Computed values

Calculations on a surface Al atom (bonded to 3 O, and to N of the adsorbate; 0.4 Å above the adsorbate-free surface's top heavy atom) beside reacted trisilylamine (split into H8NSi3 (on Al and O) and H (on Al)) on clean (0001) face of Al2O3 in the alpha phase (surface concentration Γ = 0.73 nm⁻²) with r²SCAN ΔSCF on r²SCAN+rVV10 geometries (remark: its lab check passed, but had no case like this; its calibration, in a metal, may not carry over; other products may be lower) yield a core-level Al 2p3/2 binding energy (from the vacuum level of the adsorbate-free surface, calibrated to one measured line) of 78.52 eV.